DFT results

According to Stillinger-Weber (force field), ordered Cd0.6Hg0.4Se0.2Te0.8 in I-4m2 has a single-crystal elastic constant C44 of 22.40 GPa, a Poisson's ratio from the Hill-averaged bulk and shear moduli of 0.313, a longitudinal acoustic velocity (polycrystalline average) of 3.210 km s⁻¹, a polycrystalline shear wave velocity of 1.675 km s⁻¹ and a Debye temperature (elastic) of 174.8 K.